A molybdenum-on-tantalum substitution in ZrTaIr2Si2 (zirconium tantalum iridium silicide) (space group #11) (1 in 4) was studied in r2SCAN meta-GGA, where its unit cell dimension a equals 6.463 Å, its unit-cell parameter b equals 3.872 Å, its lattice parameter c equals 7.309 Å, its average distance from the dopant site to its 15 nearest neighbors equals 2.960 Å and its change in cell volume per atom equals -0.494 %.
Within r2SCAN meta-GGA, a bismuth-on-silicon substitution in Cu2S3Si (space group #36) (1 in 6) is found to have a unit cell dimension a of 10.97 Å, a unit-cell parameter b of 6.378 Å, a lattice parameter c of 6.206 Å, an average distance from the dopant site to its 4 nearest neighbors of 2.619 Å and a change in cell volume per atom of 3.635 %.
intermetallic Au2Zn2In (space group #139) was studied in r2SCAN meta-GGA, where its unit cell dimension a equals 3.731 Å, its lattice parameter c equals 13.18 Å, its volumetric mass density equals 11.58 g/cm^3, its average nearest-neighbor distance ⟨dNN⟩ equals 2.713 Å and its closest atom–atom distance equals 2.638 Å.
Within GGA-PBEsol, a lead-on-gallium substitution (site 2 of 2) in intermetallic CrRh4CuGa2 (space group #123) (1 in 8) is found to have a unit cell dimension a of 4.203 Å, a lattice parameter c of 6.048 Å, an average distance from the dopant site to its 8 nearest neighbors of 2.685 Å and a change in cell volume per atom of 2.155 %.
Within r2SCAN meta-GGA, Mg2Cd4ZnSe7 (space group R3m) is found to have a unit cell dimension a of 4.249 Å and a lattice parameter c of 73.08 Å.
Al3As5In3P (space group #6) was studied in r2SCAN meta-GGA, where its unit cell dimension a equals 7.164 Å, its unit-cell parameter b equals 4.136 Å and its lattice parameter c equals 10.16 Å.
ordered Hf0.75Zr0.25S1.25Te0.75 (space group #156) was studied in r2SCAN+D3(BJ), where its unit cell dimension a equals 3.753 Å and its lattice parameter c equals 25.04 Å.
Within r2SCAN meta-GGA, a molybdenum-on-hafnium substitution (3-fold site) in ordered Hf2Se0.5S0.5 (space group #187) (1 in 16) is found to have a unit cell dimension a of 3.389 Å, a lattice parameter c of 11.94 Å, an average distance from the dopant site to its 3 nearest neighbors of 2.514 Å and a change in cell volume per atom of -1.580 %.
A magnesium-on-tin substitution in intermetallic EuCdSn (space group #186) (1 in 12) was studied in GGA-PBEsol, where its unit cell dimension a equals 4.892 Å, its lattice parameter c equals 7.591 Å, its average distance from the dopant site to its 10 nearest neighbors equals 3.204 Å and its change in cell volume per atom equals 0.266 %.
Within rev-vdW-DF2, HfTiS3Se (space group P1) is found to have a unit cell dimension a of 3.540 Å, a unit-cell parameter b of 6.133 Å, a lattice parameter c of 6.804 Å, a volumetric mass density of 5.266 g/cm^3, an average nearest-neighbor distance ⟨dNN⟩ of 2.477 Å and a mean S–neighbor distance (3 nearest neighbors) of 2.486 Å.
Within r2SCAN meta-GGA, intermetallic MoCr4Ir (space group #216) is found to have a unit cell dimension a of 6.681 Å.
Si substituting for N (site 6 of 8) in ZnN6 (space group C2) (1 in 48) was studied in HSE06 hybrid DFT, where its unit cell dimension a equals 11.14 Å, its unit-cell parameter b equals 5.823 Å, its lattice parameter c equals 7.422 Å, its average distance from the dopant site to its nearest neighbor equals 1.599 Å and its change in cell volume per atom equals 2.204 %.
baddeleyite-type O2Ti was studied in HSE06 hybrid DFT, where its unit cell dimension a equals 4.796 Å, its unit-cell parameter b equals 4.847 Å and its lattice parameter c equals 5.026 Å.
Ga substituting for Al in AlSi2O6 (space group C222) (1 in 4) was studied in r2SCAN meta-GGA, where its unit cell dimension a equals 5.083 Å, its unit-cell parameter b equals 9.169 Å, its lattice parameter c equals 5.785 Å, its average distance from the dopant site to its 4 nearest neighbors equals 1.808 Å and its change in cell volume per atom equals 0.722 %.
Within r2SCAN meta-GGA, Ba2CuGa3Ge4 (barium copper gallium germanide) (space group #115) is found to have a unit cell dimension a of 4.643 Å and a lattice parameter c of 10.21 Å.
Within HSE06 hybrid DFT, a phosphorus-on-sulfur substitution in MgS (magnesium sulfide) (space group #136) (1 in 16) is found to have a unit cell dimension a of 6.832 Å, a lattice parameter c of 4.079 Å, an average distance from the dopant site to its 4 nearest neighbors of 2.552 Å and a change in cell volume per atom of 0.729 %.